1. amorphous In-Ga-Zn oxide (In:Ga:Zn = 1:3:6), O atom (bonded to 1 Ga and 3 Zn; 2.83 Å from the defect) at an O vacancy holding one H (charge -1; as H on metal; the missing O was bonded to 2 Ga and 2 Zn; nearest metals Zn at 1.8 Å, Zn at 2.2 Å, Ga at 2.7 Å, Ga at 3.1 Å and Ga at 3.4 Å): r2SCAN meta-GGA (remark: such values missed their lab check; a learned potential made the glass; it may ionize in a larger cell; metals trap two of the electrons, and in HSE06 such forms are almost never as stable as charge +1; the sign means little, as η is near 1) NQCC C_Q for ¹⁷O -2.18 MHz, electric-field-gradient (EFG) asymmetry η 0.90
2. amorphous In-Ga-Zn-O (In:Ga:Zn = 1:1:2), Zn atom (bonded to 4 O; 2.62 Å from the defect) at interstitial H (charge -1; as H on metal; nearest metals Zn at 1.6 Å, Zn at 1.9 Å, Ga at 2.5 Å, Zn at 2.6 Å and Ga at 3.0 Å): r2SCAN meta-GGA (remark: not checked against measurements; a learned potential made the glass; usually not the lowest form at this charge; without the cell's charged background, about 0.2 eV higher per unit of positive charge; with the core hole its sign may differ) initial-state ΔBE(Zn 1s) vs. the Zn mean in the defect-free film -0.36 eV, initial-state Zn 1s core-level binding energy shift relative to the same atom in the defect-free structure 0.05 eV
3. a single Co adatom at a close-packed step of Pd(100): transition-state theory on r²SCAN+rVV10 with PBEsol's prefactor (remark: this method missed its lab check on barriers; the slab's magnetism may be an artefact) hopping rate per path for step descent at 25 °C 2.5e-08 s⁻¹, hopping rate per path for step descent at 100 °C 0.00029 s⁻¹, hopping rate per path for step descent at 250 °C 12 s⁻¹, hopping rate per path for step descent at 400 °C 4600 s⁻¹
4. TiN(111)–orthorhombic Hf<sub>0.5</sub>Zr<sub>0.5</sub>O<sub>2</sub>–TiN(111) sandwich structure with its oxygen content raised by 5.6 atoms/nm², N atom (bonded to 6 Ti at 2.15 to 2.17 Å; 3.0 Å from the defect's centre; 3.5 Å into the electrode from the electrode's outer plane that the polarization points away from) at O on N's site (3.5 Å into the electrode from the electrode's outer plane that the polarization points towards) in a stack: r²SCAN ΔSCF (remark: atoms' shifts narrowly missed their lab check; one small model of the interface; the oxide has a head-to-head domain wall) N 1s chemical shift relative to the same atom in the absence of the defect 0.06 eV
5. CdTe [F-43m], equitriaxial tensile stress state: r2SCAN meta-GGA (remark: past the first instability in r2SCAN) separation of the cadmium–tellurium neighbours most extended by the load under a mean linear strain of 12% 3.178 Å, separation of the cadmium–tellurium neighbours most extended by the load under a mean linear strain of 14% 3.235 Å, separation of the cadmium–tellurium neighbours most extended by the load under a mean linear strain of 16% 3.292 Å, separation of the cadmium–tellurium neighbours most extended by the load under a mean linear strain of 18% 3.349 Å, separation of the cadmium–tellurium neighbours most extended by the load under a mean linear strain of 20% 3.405 Å
6. gas-phase protolysis TiCpCl3 + N2H4 → Ti(NH2NH)CpCl2 + HCl: PBE0-D3(BJ)//ωB97X-D3(BJ) (remark: the same calculation in ωB97M-V missed its lab check on activation energies; one step's saddle wasn't found in DFT) 298 K enthalpy of the transition structure for elementary step 1 of 2 on the singlet PES relative to infinitely separated reactants -2.2 kJ mol⁻¹
7. hydroxylated (-111) face of monoclinic-phase HfO<sub>2</sub> with singly coordinated OH at 2.3 nm⁻² and bridging OH at 2.3 nm⁻², band of the Hf-F stretch of F bonded to Hf and Mo (the higher in wavenumber of 2 such; 2 modes per cell) at the reacting site before the step O-MoF5* + H2O → O-MoF4(OH)* + HF (earlier: MoF6 binds at O-H and loses F as HF), in-plane cell area of 1.3 nm²: rev-vdW-DF2 (remark: such values missed their lab check in r2SCAN+rVV10; other bonds also changed, which the equation doesn't show; less sure, as it couples to atoms that were held) intensity-weighted harmonic frequency ΣI_iω_i/ΣI_i 451 cm⁻¹
8. Zn-O bond cleavage in Zn(OH)(H<sub>2</sub>O)<sub>2</sub>-OZn(OH)(H<sub>2</sub>O)<sub>2</sub> (a cluster model for In, Ga, Zn or Sn oxides such as IGZO or ITO) by H<sub>2</sub>PO<sub>4</sub>⁻ in aqueous solution, 3 additional explicit water molecules, 1 M etchant, pathway in which the metal first binds the incoming group: LC-ωPBE-D3(BJ)/SMD//B3LYP-D4 (remark: this method missed its lab check; in ωB97M-V/SMD it lies below a neighboring minimum, so is no barrier from that side; includes the metal's uptake of water; the metal may hold too few waters; forms with a further bridge, which can be much lower, were left out) ΔG(separated reactants → TS2) at 25 °C (H transfer) -32.5 kJ mol⁻¹
9. hydrogen interstitial defect in a-Sn-Zn-O, Sn/Zn = 1/1, structure 5, 155 atoms per cell, E<sub>F</sub> = E<sub>C</sub>, μ = ½E(H<sub>2</sub>): r2SCAN meta-GGA (remark: a learned potential made the glass; not checked against measurements) formation energy E^f[X^q] of the lowest-energy site, q = +1 -1.30 eV, energy of formation at the most favourable site (charge -1, only the hydride included at -1) 0.91 eV, most-stable-site formation energy (charge -1, OH plus two adjacent trapped electrons) 0.31 eV
10. zircon-type HfSiO<sub>4</sub>, Si<sub>Hf</sub>-La<sub>Hf</sub> complex, charge -1, atom: O with 1 Si at 1.60 Å and 1 Hf at 2.11 Å, 2.7 Å from the defect: r²SCAN ΔSCF (remark: such values missed their lab check) O 1s core-level shift relative to the perfect crystal -1.39 eV, initial-state O 1s binding-energy shift with respect to the pristine crystal -1.33 eV, final-state contribution to the O 1s core-level shift relative to the perfect crystal -0.06 eV
11. alpha-Al<sub>2</sub>O<sub>3</sub> [R-3c], Vac<sub>O</sub>-Hf<sub>Al</sub> complex, charge 0, spin 1/2, about C1 symmetry, nucleus: Al with 5 O at 1.81 to 2.02 Å, 2.69 Å from the atom with the most spin: r²SCAN on HSE06 geometries (remark: the isotropic part lacks core polarization) isotropic component of the aluminum-27 hyperfine interaction 208 MHz, ²⁷Al anisotropic hyperfine constant b (A∥ = a + 2b) 15.8 MHz
12. Re at the Σ5 (210)[001] symmetric tilt grain boundary in fcc Cu, substituting for Cu 2.6 Å from the boundary plane, one solute atom per 0.86 nm²: r2SCAN meta-GGA (remark: this method missed its lab check) segregation energy from substitutional solution in bulk copper (negative when the solute is bound) -0.08 eV
13. second transition state in the aqueous cleavage of the Si-Si bond of SiH3-SiH3 (a cluster model of silicon) by water, 4 further explicit waters, in pure water, associative path; at this point: Si-Si breaks: ωB97M-V/SMD//B3LYP-D4 Si(central)–Si(leaving) Wiberg index 0.48, intrinsic atomic orbital partial charge on the central silicon atom 0.82 e, IAO charge on the leaving Si -0.10 e
14. interstitial H in the Si<sub>3</sub>N<sub>4</sub>/Si(111) interface region, 0.3 Å on the Si side of interface 1, coordinated by 1 N at charge +1 and by 1 Si at charge -1: HISS (remark: one site in one model; shallow levels aren't counted; its depth differs with its charge) charge state stable for all Fermi levels in the Si band gap 1 e
15. ordered Hf<sub>0.5</sub>Zr<sub>0.5</sub>O<sub>2</sub> [Pc], La<sub>Zr</sub>-C<sub>O</sub> complex, polar orthorhombic phase, Hf and Zr in alternate (001) planes, charge 0, spin 1/2, on the O site with 1 Hf and 2 Zr at a mean 2.11 Å, about C1 symmetry, nucleus: O with 2 Hf at 2.05 to 2.15 Å and 1 Zr at 2.14 Å, 2.86 Å from the atom with the most spin: HSE06 hybrid DFT ¹⁷O A<sub>iso</sub> -9.81 MHz, anisotropic ¹⁷O hyperfine coupling constant b (A∥ = a + 2b) -3.07 MHz, e²qQ/h for ¹⁷O 2.16 MHz, EFG asymmetry (V<sub>xx</sub> − V<sub>yy</sub>)/V<sub>zz</sub> 0.23, ∫(ρ↑ − ρ↓) dV over the atom's Voronoi cell 0.022 electrons, atomic s spin population ρ<sub>s</sub> (PAW sphere) 0.001 electrons
16. diffusive transport of rhenium in the bulk of ruthenium: RPBE (remark: the same calculation in r2SCAN missed its lab check) Re–V pair migration energy (Ru sites) 2.28 eV
17. S replacing Cu at the coincidence-site interface joining the Al-terminated (001) face of θ-CuAl<sub>2</sub> to the (001) face of TiN, one solute atom per 0.72 nm², with TiN strained 0.3% and 0.3% to fit a 1:4 surface-cell match at 0° rotation: DFT (PBEsol) (remark: the same calculation in r2SCAN missed its lab check; an idealized interface, with no sites tried inside the TiN) Rice-Wang change in work of separation per solute atom, solute on the TiN fracture surface (negative if embrittling) 0.17 eV
18. Nb<sub>2</sub>N [P-31m], O<sub>i</sub> diffusion, (001) in-plane diffusion, highest-lying saddle configuration, oxygen neighboured by 4 Nb: r2SCAN meta-GGA Bader charge on O -1.30 e, QTAIM atomic basin volume of O 9.9 Å³
19. single Cl atom inserted into amorphous W<sub>2</sub>N, single cell, most stable site, neighbours W 2.33, 2.43, 2.54, 2.54, 2.55 Å, no ZPE: PBEsol on rescaled r²SCAN geometries (remark: not checked against measurements; the glass itself settled at a site, which makes this unsure; a cell of the glass isn't fully settled; a most stable site has a host atom moved to another place, and a lower one may have been missed; a learned potential made the glass) solution energy per atom at the most stable site relative to Cl<sub>2</sub> gas -0.04 eV
20. TiN [Fm-3m], open step along [11-2] on the N-terminated (111) surface, unreconstructed one-layer steps separated by 13.4 Å terraces on vicinal (7 11 9), minimum-energy edge termination in PBEsol with chemical potentials halfway between their limits, edge atom with fewest neighbors is N with 3, 1 fewer N per repeat length than bulk and terraces account for: DFT (PBEsol) (remark: such dipoles came out smaller than the few measured ones) step-induced dipole moment μ per edge repeat (μ > 0 lowers the work function) 2.528 D
21. the reactant complex of the gas-phase protolysis W(OH)F5 + H2O → W(OH)2F4 + HF, singlet: ωB97X-D3(BJ) ΔS with respect to the free reactants at 298 K and 1 bar -138.8 J/(mol K), length of the additional H-O bond between the two reactants 1.61 Å, Mayer bond order of the extra hydrogen–oxygen bond connecting the two reactant fragments 0.15, Hirshfeld fragment charge (first reactant) -0.15 e
22. the reaction HCN* → CH* + N* on Si/Ti-terminated Ti5Si3(0001): harmonic transition-state theory on rev-vdW-DF2 (remark: this method missed its lab check on barriers; the program warned about an electronic state; an adsorbed atom has sunk below the surface) log10 of the reverse rate coefficient in s⁻¹ per surface site at 300 °C, for unit coverages of the reacting species -20.7
23. indium adatom on nickel (100): r²SCAN+rVV10 (remark: this method missed its lab check on barriers) lowest hopping diffusion barrier 0.322 eV
24. α-Ga2O3 (R-3c) with Hf on 6.25% of the Ga sites (2.6×10²¹ cm⁻³), periodic array of neutral dopants, at the undoped r2SCAN lattice, no spin-orbit coupling: HSE06 on r²SCAN geometries (remark: this method missed its lab check) E<sub>F</sub> − E<sub>VBM</sub> 6.441 eV, optical m* for n-type carriers 0.525 m0, bare free-carrier plasmon energy 2.61 eV
25. NbSi2 [P6222], Sb migration by the interstitial mechanism: optB86b-vdW on r²SCAN geometries (remark: not checked against measurements) E<sub>m</sub> along [001] 2.32 eV, E<sub>m</sub> (3D) 2.70 eV, transition-state solution energy of Sb, highest saddle, vs. elemental bulk Sb 6.72 eV
26. H abstraction from CH<sub>3</sub>CH<sub>2</sub>OH* forming CH<sub>3</sub>CH<sub>2</sub>O* and H* on Ir(111) functionalized with 3.1 acac per nm², 1.61 nm² cell, acac: acetylacetonate: RPBE//rev-vdW-DF2 (remark: the layer has a lower arrangement that the search missed; the layer rearranges into a lower form than its reference; the search may have missed a lower arrangement of the layer; the clean surface's cell may differ in width) difference in gas-referenced transition-state energy between the covered and clean surfaces (covered − clean) 1.20 eV
27. zinc-blende SiGe [F-43m], Ni on Si's site, an ordered alloy, charge -2, spin 1, about C3v symmetry, nucleus: Si with 4 Ge at 2.37 to 2.41 Å, 3.84 Å from the atom with the most spin, mean of 3 alike: HSE06 hybrid DFT (remark: the isotropic part lacks core polarization) ²⁹Si principal hyperfine coupling constant (smallest in magnitude) -7.18 MHz, ²⁹Si principal hyperfine coupling constant (intermediate in magnitude) -7.29 MHz, ²⁹Si A-tensor eigenvalue of greatest magnitude -11.0 MHz
28. cubic Sc<sub>2</sub>O<sub>3</sub>, Vac<sub>Sc</sub>-Mg<sub>Sc</sub> complex, most stable geometry for each charge state: r2SCAN meta-GGA (remark: the spin is unsure; not checked against measurements) V<sub>rel</sub> (q = 0) 1.4 Å³, lowest (most negative or least positive) strain derivative of the formation energy among defect orientations, (001) biaxial tension, q = 0 -49 meV/%, maximum dE_f/dε over defect orientations for biaxial tensile strain in the (001) plane, charge state 0 26 meV/%, rate of change of the formation energy with uniaxial-stress tensile strain along [110], q = 0, lowest value over orientations -68 meV/%, strain derivative of the defect formation energy for uniaxial stress along [110] (tensile strain positive), charge state 0, maximum over defect orientations 88 meV/%
29. clean (0001) surface of cobalt, Cl atom (in Cl4Ta; bonded to Ta, and to 2 Co of the surface; one of 2 alike) of the adsorbed product of the step TaCl5 → TaCl4* + Cl*, areal coverage of 1.19 per square nanometer: PBEsol ΔSCF on r²SCAN+rVV10 geometries (remark: its lab check passed, but had no case like this; the product may have lower forms) Cl 2p3/2 core-level binding energy relative to E<sub>F</sub> (calibrated against one experimental peak) 199.01 eV
30. CoCp2 adsorbed on bare In0.5Ga0.5As(110), 0.69 intact molecules per nm²: r²SCAN+rVV10 (remark: the alloy is an ordered stand-in) surface distortion energy 0.10 eV, energy cost of distorting the adsorbate from its free geometry to its adsorbed geometry 0.12 eV, interaction energy between the deformed adsorbate and the deformed surface -1.26 eV, E<sub>ads</sub>,nl (nonlocal dispersion part of the adsorption energy) -0.43 eV
31. clean AlAs(001) in its c(4×4)-β reconstruction, reaction GaCH3(g) → GaCH3* (adsorption of a growth species), in-plane supercell area of 1.28 nm²: HSE06-D3(BJ)//r²SCAN+rVV10 (remark: a bond of the slab itself opens; its k-points omit Γ, so the gap may be too wide) calculated thin-slab gap with surface states, substrate before adsorption 1.64 eV, slab HOMO before adsorption w.r.t. the vacuum level -5.56 eV, E<sub>LUMO</sub> − E<sub>vac</sub> of the slab before adsorption -3.92 eV, calculated thin-slab gap after adsorption of the molecule 1.18 eV, E<sub>HOMO</sub> (vs. vacuum) of the slab with the adsorbed molecule -5.09 eV, LUS of the slab with the adsorbed molecule vs. E<sub>vac</sub> -3.91 eV
32. bare (111)-oriented Cu<sub>2</sub>O surface, ordered monolayer of the carboxylic acid C7HF5O2 (R-COOH → RCOO* + H*, R = pentafluorophenyl, H* on a surface anion), Γ = 3.23 molecules nm⁻², 2/cell: r²SCAN+rVV10 on rev-vdW-DF2 geometries (remark: not checked against measurements; a non-stoichiometric surface may be more stable; includes a rearrangement of the surface) average reaction energy per adsorbate (uncoated surface and gas as reference, negative = favourable) -2.18 eV